ordered Ge1.5Si1.5N4 (C2, monoclinic), In(Si) center (site 2 of 2), sublattice concentration 1/6
functional: LDA
total spin moment m_s of the cell: 0.998 μ_B
largest local magnetic moment (spin contribution): 0.174 μ_B

CdCl2, In(Cd) center in a sheet, 8.33% In substitution
functional: PBEsol
remark: doubtful
total spin moment m_s of the cell: 1 μ_B
largest local magnetic moment (spin contribution): 0.385 μ_B

Si, neutral V(Si) center, calculated in a cell of 32 atoms
functional: PBE
remark: doubtful: the moment doesn't fit the electron count, so bands are partly filled on this k-mesh
total spin moment m_s of the cell: 0.667 μ_B
largest local magnetic moment (spin contribution): 0.091 μ_B

Na2SeO4 (Fddd, orthorhombic), neutral V(Se) center, calculated in a cell of 28 atoms
functional: TPSS
total spin moment m_s of the cell: 6 μ_B
largest local magnetic moment (spin contribution): 1.222 μ_B

AcCl3 (P6_3/m, hexagonal), Sr(Ac) center, 25% Sr substitution
functional: WC
remark: doubtful: the moment doesn't fit the electron count, so bands are partly filled on this k-mesh
total spin moment m_s of the cell: 0.703 μ_B
largest local magnetic moment (spin contribution): 0.077 μ_B

Hf3ZrO8 (P-4m2), neutral Zr vacancy, 48-atom cell
functional: PBE
remark: doubtful
total spin moment m_s of the cell: 4.001 μ_B
largest local magnetic moment (spin contribution): 0.546 μ_B

Ga2AlAs3 (P3m1), neutral As vacancy (next to 4 Ga), 24-atom cell
functional: LDA
remark: doubtful
total spin moment m_s of the cell: 0.099 μ_B
largest local magnetic moment (spin contribution): 0.006 μ_B

NiFeSb (R3m, rhombohedral), Co(Ni) center, sublattice concentration 1/8
functional: r2SCAN
remark: doubtful: the moment doesn't fit the electron count, so bands are partly filled on this k-mesh
total spin moment m_s of the cell: 0.717 μ_B
largest local magnetic moment (spin contribution): 3.302 μ_B

K2WO4 (C2/m, monoclinic), neutral V(W) center, calculated in a cell of 28 atoms
functional: PBE
total spin moment m_s of the cell: 6 μ_B
largest local magnetic moment (spin contribution): 1.575 μ_B

CuCrS2 (R3m, rhombohedral), neutral V(S) center (6-fold site), calculated in a cell of 28 atoms
functional: PBEsol
total spin moment m_s of the cell: 21 μ_B
largest local magnetic moment (spin contribution): 2.868 μ_B

ZnCl2 (P4_2/nmc, tetragonal), Ga(Zn) center, sublattice concentration 1/8
functional: PBE+D3(BJ)
remark: doubtful: the moment doesn't fit the electron count, so bands are partly filled on this k-mesh
total spin moment m_s of the cell: 0.778 μ_B
largest local magnetic moment (spin contribution): 0.231 μ_B

ordered Hf0.25Ti0.75O2 (Pm, monoclinic), F(O) center (site 5 of 8), sublattice concentration 1/16
functional: PBEsol
remark: doubtful: the moment doesn't fit the electron count, so bands are partly filled on this k-mesh
total spin moment m_s of the cell: 0.767 μ_B
largest local magnetic moment (spin contribution): 0.246 μ_B

LiYS2 (R-3m, rhombohedral), Ti(Y) center, 25% Ti substitution
functional: PBE+U
total spin moment m_s of the cell: 1 μ_B
largest local magnetic moment (spin contribution): 0.885 μ_B

CdZn2S3 (P3m1, trigonal), Sb(Cd) center, sublattice concentration 1/4
functional: rSCAN
total spin moment m_s of the cell: 1 μ_B
largest local magnetic moment (spin contribution): 0.227 μ_B

Ni2GeO4 (Fd-3m), neutral H interstitial, 28-atom cell
functional: r²SCAN+rVV10
total spin moment m_s of the cell: 15.04 μ_B
largest local magnetic moment (spin contribution): 1.620 μ_B

ordered Sn0.25Si0.75 (R3m, rhombohedral), Mg(Si) center (site 2 of 6), sublattice concentration 1/24
functional: r2SCAN
remark: doubtful
total spin moment m_s of the cell: 0.296 μ_B
largest local magnetic moment (spin contribution): 0.031 μ_B